Computed values

crystal	space group	functional	remark	maximum zone-center phonon frequency (no LO-TO splitting) [cm⁻¹]
PtAg₂Cu₃	Pmmm	PBEsol	without LO-TO splitting	218